calcium copper platinum germanide CaCuPtGe₂ in I4̄m2, tetragonal; PET-OMAD-S (machine-learned potential); mean atomic volume 17.7 Å3/atom